DFT results

[GGA-PBEsol] Si1 Ti1 Y1 (P4/nmm): bulk modulus = 96 GPa
[r2SCAN, against HSE06's band edges] CaPbAlTaO6 (R3), N on O's site: defect's acceptor level, above the valence-band top = 1.12 eV, depth of N's deepest level = 1.12 eV
[r²SCAN] Co1 Ge1 Mn1 (Ima2): bulk modulus = 148 GPa
[r²SCAN] N4 Sc1 Ti4 (I4/m), interstitial H atom (Hᵢ) (remark: in a cell of 18 atoms): binding energy of one added H atom = 0.45 eV, volume that one added H atom takes up = -0.1 Å³
[r²SCAN] CeZr2N4 (Pnma): bulk modulus = 177 GPa
[r²SCAN] Be1 Li1 Mg1 Sc1 Se5 Zn1 (Pm): formation energy = -1.33 eV/atom
[G₀W₀@r2SCAN (with r2SCAN's spin-orbit coupling added)] Cd2GaAlAs2S2 (P21): computed least direct gap by G0W0 with spin-orbit coupling = 2.12 eV, computed excess of the least direct gap over the band gap by G0W0 with spin-orbit coupling = 0.00 eV
[LDA] Be3 Cu28 Ge5 (P31m): density = 8.96 g/cm³, states at Fermi level = 0.27 per eV per atom
[r²SCAN] NiTi7O16 (P-1): density = 4.49 g/cm³, energy above competing phases = 42 meV/atom, cohesive energy = 6.43 eV/atom
[r²SCAN] Ge5 N12 Ti16 (R3m): density = 5.77 g/cm³, energy above competing phases = 42 meV/atom, cohesive energy = 6.13 eV/atom, states at Fermi level = 0.46 per eV per atom
[r²SCAN] Ca1 Cu2 Sn1(311) slab (Fm3̄m): surface energy = 0.77 J/m2
[optB86b-vdW] Br2 Nb1 (I4/m) (remark: the magnetic order is undecided): magnetic moment = 0.11 μB/atom